Computed values

With PBE, we obtain for a 2D slab of GaSe a lattice parameter a of 3.843 Å, a cell parameter along the b axis of 22.44 Å, a mean NN distance of 2.474 Å, an out-of-plane distance between the outermost atoms of 5.291 Å and an average distance from Se to its 3 nearest neighbors of 2.505 Å.